DFT results

Q: What does r2SCAN+rVV10 give for BaHfSe3 (Cmcm)?
A: The mass fraction released as Se in the first step is 10.7 %.